First-principles data

Calculations on an In atom (bonded to 6 O; 3.76 Å from the defect) at interstitial H (charge -1; as H on metal; nearest metals In at 1.8 Å, In at 1.9 Å, Zn at 2.8 Å, Zn at 3.0 Å and Zn at 3.3 Å) in amorphous InGaZnO4 of low density (5.24 g/cm³) with r2SCAN meta-GGA (remark: not checked against measurements; a learned potential made the glass; usually not the lowest form at this charge; includes a lasting rearrangement of the glass; without the cell's charged background, about 0.2 eV higher per unit of positive charge; with the core hole its sign may differ) yield an initial-state In 1s core-level binding energy shift relative to the In average in the defect-free film of -0.38 eV and an In 1s BE shift (initial state only, same atom, defective minus pristine) of 0.15 eV.

With r2SCAN meta-GGA, we obtain for an In atom (neighbours O at 2.04, 2.09, 2.11, 2.17 and 2.23 Å; nearest metal Zn at 2.98 Å) in a-In–Ga–Zn–O with cation ratio In:Ga:Zn = 3:1:2 (defect-free, quenched sample 7) (remark: not checked against measurements; a learned potential made the glass) an initial-state In 1s core-level binding energy shift relative to the In average in the defect-free film of 0.01 eV.

Calculations on an In atom (bonded to 4 O; 3.94 Å from the defect) at an O vacancy holding one H (charge +1; as H on metal; the missing O was bonded to 4 In and 1 Zn; nearest metals Zn at 1.9 Å, In at 2.4 Å, In at 2.6 Å, In at 2.8 Å and In at 2.8 Å) in amorphous indium-zinc oxide (5:1 In:Zn) with r2SCAN meta-GGA (remark: not checked against measurements; a learned potential made the glass; without the cell's charged background, about 0.2 eV higher per unit of positive charge; with the core hole its sign may differ) yield an initial-state In 1s core-level binding energy shift relative to the In average in the defect-free film of 0.25 eV and an In 1s BE shift (initial state only, same atom, defective minus pristine) of 0.10 eV.